First-principles data

* reaction Sc(MeCp)2* → Sc(MeCp)* + (MeCp)* on Sc/Si-terminated ScSi(010) (axes c < a < b): rev-vdW-DF2 (remark: a much lower path may exist; DFT didn't follow the whole path) Sc-C bond length in the transition state (breaking bond) 2.48 Å, rigid-slab imaginary frequency at the first-order saddle point, given as a positive number 68 1/cm, net charge on the adsorbate at the saddle point (Bader partitioning) -0.27 e, E_ZPE(TS) − E_ZPE(IS) 0.01 eV